crystal	symmetry	theory	remark	E_f [eV per atom]
ordered In0.8Al0.2P	Imm2	PET-OMat-S (machine-learned potential)	-	-0.31
TiMoN	C2	optB86b-vdW	doubtful: it includes the strain energy of another functional's geometry	-0.97